Calculated properties

1. Si at the coincidence interface of Ir(111) with N-terminated wurtzite AlN(000-1), one solute atom per 0.77 nm², matched at 4:3 surface cells, rotated by 30°, AlN strained by 1% and 1%: DFT-r2SCAN (remark: not checked against measurements; an idealized interface, with no sites tried inside the AlN; the fracture surfaces are metastable) E_seg^FS, solute from a bulk substitutional site in Ir to the Ir fracture surface (negative = binding) -1.61 eV